DFT results

* chromium titanium aluminium carbide (P6$_3$/mmc): DFT (PBEsol) density of states N(E) averaged over approximately E$_F$ ± 0.4 eV 0.684 states/eV per atom, spin polarisation of the electronic states near the Fermi level 13.12 %, isotropic shear modulus μ (Hill approximation) 140.5 GPa, aggregate Young's modulus Y (VRH) 336.2 GPa, second-order elastic constant C$_{11}$ 355.6 GPa, second-order elastic constant C$_{12}$ 50.80 GPa; vs observed: shear modulus 133 GPa (ceramic), Young's modulus 315 GPa (ceramic)
* Pb2CoO2Cl2 (I4/mmm): v2-sregTM calculated bandgap energy 0.0 eV